DFT results

Q: What does rSCAN give for Lu$_{2}$O$_{3}$ (R-3c)?
A: The average electron effective mass is 0.41 mₑ.